orthorhombic O$_3$PRb [#62], (001) surface | r2SCAN (remark: the crystal distorts in a learned potential) | electron affinity (semilocal DFT) 0.88 eV | semilocal IP 6.39 eV
rhombohedral MgMn$_2$O$_6$Sn [#146], (2$\bar{1}$$\bar{1}$6) surface | r2SCAN+U+rVV10 (remark: from the mean of two faces 0.4 eV apart; a learned potential puts a cut that couldn't be used 0.29 J/m² lower) | electron affinity (semilocal DFT) 4.85 eV | semilocal IP 5.59 eV
monoclinic AgAlCdTe$_3$ [#8], (010) surface | r2SCAN+rVV10 | electron affinity (semilocal DFT) 4.10 eV | semilocal IP 5.02 eV
spinel ZnGa2O4 [Fd-3m], (100) surface | r2SCAN+rVV10 | electron affinity (semilocal DFT) 3.60 eV | semilocal IP 6.84 eV